Calculated properties

Within HSE06, a complex of an Y substitutional on Al and an Al vacancy defect in α-aluminium oxide (charge 0, spin 1/2, about C1 symmetry, nucleus: Al with 6 O at 1.86 to 1.97 Å, part of the defect, 3.64 Å from the atom with the most spin) (remark: a lower, rearranged state exists) is found to have a ²⁷Al quadrupolar coupling constant of 5.11 MHz, an EFG asymmetry parameter η of 0.84 and a local spin population from Voronoi analysis of 0.000 electrons.
Within r2SCAN ΔSCF on r2SCAN+rVV10 geometries, a surface Hf atom (bonded to 6 O, and to Cl of the adsorbate; 1.3 Å below the adsorbate-free surface's top heavy atom; one of 3 alike) beside reacted SiMe2Cl2 (split into C2H6ClSi (on Hf and O) and Cl (on Hf)) on bare (-111) surface of monoclinic HfO2 (0.76 nm⁻² coverage) (remark: its lab check passed, but had no case like this; other products may be lower; less sure for a transition metal in a compound) is found to have an E_B(Hf 4f7/2) − E_B(substrate Hf 4f7/2) of 0.14 eV, an initial-state component of the Hf 4f7/2 binding energy shift with respect to the substrate line of 0.11 eV and a final-state (screening) contribution to the Hf 4f7/2 binding energy shift from the substrate line of 0.03 eV.
Within r2SCAN, an O atom (bonded to 2 Ga and 1 Zn; 2.69 Å from the defect) at an O vacancy holding one H (charge -1; as H on metal; the missing O was bonded to 2 In and 1 Ga; nearest metals In at 1.6 Å, Ga at 2.4 Å, In at 2.4 Å, Ga at 2.8 Å and Zn at 3.1 Å) in a-InGaZnO (In:Ga:Zn = 2:3:1) (remark: such values missed their lab check; a learned potential made the glass; metals trap two of the electrons, and in HSE06 such forms are almost never as stable as charge +1) is found to have a C_Q (e²qQ/h) of ¹⁷O of 5.66 MHz and an EFG asymmetry parameter η of 0.34.
Within r2SCAN-D4//ωB97X-D3(BJ), the pre-reaction complex of the gas-phase protolysis W(CH3)4(OH)2 + H2O → W(CH3)3(OH)3 + CH4 (2S+1 = 1) (remark: not checked against measurements) is found to have a ΔH_298 with respect to the isolated reactants of -24.3 kJ mol⁻¹.
A Co atom (bonded to N and 3 C) of intact adsorbed Co(CO)3(NO) on bare (111)-oriented rhodium surface (1.01 nm⁻² coverage) was studied in PBEsol ΔSCF on r2SCAN+rVV10 geometries (remark: its lab check passed, but had no case like this; its calibration, in a metal, may not carry over; at best metastable, as a reacted form is lower; less sure for a transition metal in a compound), where its Co 2p3/2 binding energy (referenced to the Fermi level, calibrated to one measured line) equals 779.13 eV.
AlN (wurtzite), Be content 12.5% and Zr content 12.5% of cation sites (zero stress, single Al36Be6Zr6N48 SQS, lowest-energy unconstrained switching path found, 48 f.u. reversed) was studied in r2SCAN+rVV10 (remark: not checked against measurements), where its transition-state energy for polarization switching, relative to the initial polar state equals 55.5 meV per formula unit.
an extra F atom in amorphous TaC (in one cell, at the highest saddle of the easiest endless path, with nearby atoms Ta 1.97, Ta 2.12, C 2.15 Å away, without zero-point energy) was studied in RPBE on rescaled r2SCAN geometries (remark: not checked against measurements; an unconverged hop may be higher; for H in metallic glasses such barriers are mostly above the measured ones; a learned potential made the glass), where its overall activation barrier per atom for permeation from F2 in the gas phase equals 0.22 eV.
Within rev-vdW-DF2, Mo(CH2CHCH2)4 on H-precovered Mo(110) (11.4 H/nm²) (simulation cell of 1.75 nm² in the surface plane) is found to have a net QTAIM charge on the adsorbate of -1.45 e, an adsorption-induced work function change of -0.74 eV and a highest-frequency harmonic mode of the adsorbate of 3099 cm-1.
gaseous TiH4 (name: titanium tetrahydride) was studied in r2SCAN-D4//ωB97X-D3(BJ), where its adiabatic electron affinity (EA_a) equals 1.55 eV.
gaseous FeH2 (name: iron dihydride) was studied in G0W0@ωB97X-D3(BJ)//ωB97X-D3(BJ) (remark: not checked against measurements), where its BE of occupied level 1 (levels counted from the highest, degeneracies grouped) equals 10.1 eV, its BE of occupied level 2 (levels counted from the highest, degeneracies grouped) equals 10.3 eV, its BE of occupied level 3 (levels counted from the highest, degeneracies grouped) equals 11.4 eV, its BE of occupied level 4 (levels counted from the highest, degeneracies grouped) equals 12.3 eV, its BE of occupied level 5 (levels counted from the highest, degeneracies grouped) equals 13.1 eV and its BE of occupied level 6 (levels counted from the highest, degeneracies grouped) equals 14.3 eV.
Solute Sb atoms in Cu (copper) [No. 225] was studied in PBEsol on r2SCAN geometries (remark: the same calculation in r2SCAN missed its lab check on differences between solutes), where its Q_vac (equilibrium, from the most stable site) equals 1.70 eV.
Within r2SCAN+rVV10, the etch step CHF3(g) → CHF2 (on 1 As) + F (on 1 In) (CHF3 breaking its C-F bond) on bare (110)-oriented InAs substrate (periodic slab with a lateral area of 1.57 nm²) (remark: its k-points omit Γ, so the gap may be too wide) is found to have a computed energy gap E_g of the thin slab with its surface states prior to the reaction of 1.68 eV, a computed E_g of the thin slab at the TS, surface states included of 1.68 eV and a computed HOMO–LUMO gap of the thin slab with the reaction products adsorbed, including surface states of 1.67 eV.
Within binary-encounter-Bethe (BEB) theory on G0W0 levels//ωB97X-D3(BJ), gaseous OsS (name: osmium monosulfide) (remark: not checked against measurements) is found to have an electron-impact TICS at 70 eV of 10.9 Å², an electron-impact TICS at 100 eV of 10.2 Å², an electron-impact TICS at 200 eV of 7.77 Å², an electron-impact TICS at 500 eV of 4.45 Å² and an electron-impact TICS at 1000 eV of 2.67 Å².
Within r2SCAN+rVV10, a gain peak (mostly the O-H stretch of hydrogen-bonded OH bonded to Si) in the infrared difference spectrum (after less before, reacting groups only, field normal to the surface, 20 cm-1 line width) of the step O-H* + Hf(MeCp)2Me(OMe) → O-Hf(MeCp)Me(OMe)* + MeCpH on α-cristobalite SiO2(101) with a single-silanol density of 4.9 nm⁻² (lateral cell size 1.6 nm²) (remark: not checked against measurements; the product may have lower forms) is found to have an integrated absorption intensity A gained per cell, as for one IR line of equal height of 310 km/mol.
Within HSE06, a complex of an Al substitutional on Hf and an Al substitutional on Zr in HfZrO4 (hafnium zirconate) [No. 7] (polar orthorhombic phase, Hf and Zr in alternate (001) planes, charge -1, spin 1/2, about C1 symmetry, nucleus: O with 2 Hf at 2.00 to 2.19 Å and 1 Zr at 2.14 Å, 2.69 Å from the atom with the most spin) (remark: this charge is never the stable one) is found to have an isotropic ¹⁷O hyperfine constant A_iso of -9.87 MHz, a ¹⁷O anisotropic hfi parameter (A∥ − a)/2 of -8.66 MHz, a C_Q(¹⁷O) of 1.81 MHz, an EFG asymmetry parameter η of 0.65, a local spin population from Voronoi analysis of 0.048 electrons and an atomic s spin population ρ_s (PAW sphere) of 0.002 electrons.
Within r2SCAN+rVV10, O3 adsorbed on bare TiC(100) (coverage 0.82 per nm², intact) (remark: this method missed its lab check; at best metastable, as a reacted form is lower in r2SCAN+rVV10) is found to have an adsorbate binding energy E_b (more negative = stronger binding) of -2.40 eV.
A surface Ge atom (bonded to 3 Ge, and to C of the adsorbate; 0.5 Å below the adsorbate-free surface's top heavy atom) beside intact adsorbed hexafluoroacetylacetone (enol) on bare Ge(100), with buckled dimers (p(2×2)) (coverage 0.78 per nm²) was studied in r2SCAN on r2SCAN+rVV10 geometries, where its ground-state QTAIM charge of Ge equals 0.30 e and its final-state Bader charge of Ge, including the core-hole charge equals -0.02 e.
Within LDA, Mg-Si co-doped h-BN-like Al0.67Sc0.33N (4.17% Mg, 4.17% Si of cation sites), constrained to be planar (relaxed lattice parameters and positions (zero stress), one Al28Sc16Si2Mg2N48 SQS, no configurational averaging) (remark: not checked against measurements) is found to have an energy relative to the wurtzite phase of 29.2 meV per formula unit.
Within a mean-field microkinetic model on rev-vdW-DF2 (worse than guessing on published processes), Ru thermal ALD on Ru(10-15) with Ru(dmpd)2 as precursor and N2H4 as co-reactant (doses: 10 Pa for 2 s then 100 Pa for 10 s, with 5 s purges, dmpd: 2,4-dimethylpentadienyl) (remark: this model missed its lab check; every site acts as a step edge in the model; the precursor already loosens a ligand as it lands; the model has no sink for the precursor's carbon, so any that stays limits growth; no growth of Ru, with solid C favoured; that may be false, as this functional puts deposition too far uphill) is found to have a net Ru GPC at 100 °C of 0.00 atoms/nm², a net Ru GPC at 200 °C of 0.00 atoms/nm², a net Ru GPC at 300 °C of 0.0082 atoms/nm² and a net Ru GPC at 400 °C of 0.10 atoms/nm².
Within r2SCAN+rVV10//rev-vdW-DF2, MoOBr* → MoBr* + O* on Si-terminated Mo3Si(110) with 17.7 Si/nm² preadsorbed (simulation cell of 1.35 nm² in the surface plane) (remark: the same calculation in rev-vdW-DF2 missed its lab check on clean surfaces' barriers; the saddle has no imaginary mode on a rigid slab; the search may have missed a lower arrangement of the layer) is found to have a ΔΔE_TS (covered − clean, each vs. gas phase) of -0.53 eV.
Within r2SCAN+rVV10 on r2SCAN geometries, interstitial Rh in amorphous Ta2O5 (charge -1, Fermi level at the gap centre, ⟨lowest-energy site⟩ averaged over the simulation cells) (remark: not checked against measurements; a learned potential made the glass) is found to have a heat of solution relative to bulk Rh of 3.01 eV and an insertion energy relative to an isolated Rh atom of -2.78 eV.
Ni on Si's site in Si2N2O [Cmc21] (charge 0, spin 2, about C1 symmetry, nucleus: N with 2 Si at 1.75 to 1.76 Å and 1 Ni at 1.90 Å, 1.9 Å from the atom with the most spin) was studied in HSE06, where its PAW-sphere p spin population of the atom equals 0.564 electrons.
Within r2SCAN on HSE06 geometries, Ga on Si's site next to interstitial H in 4H-SiC [P63mc] (4H polytype, charge -1, spin 1/2, on the quasi-cubic site of Si, about Cs symmetry, nucleus: Si with 4 C at 1.88 to 1.89 Å, 3.97 Å from the atom with the most spin) (remark: this charge is never the stable one; the isotropic part lacks core polarization) is found to have a Fermi-contact hyperfine coupling a for silicon-29 of -32.2 MHz and an anisotropic HF interaction constant b for ²⁹Si (defined by A∥ = a + 2b) of -3.27 MHz.
zinc substituting for silicon near the interface of amorphous SiO2 on amorphous InGaZnO4, model 2 (1.6 Å from interface 2 in a-SiO2, coordinated by 4 O) was studied in HSE06 (remark: one site in one model; includes a wider rearrangement of the stack; not converged with the cell's size; this method missed its lab check), where its effective electron correlation energy, U_eff, of the defect in charge state -1 equals -0.76 eV.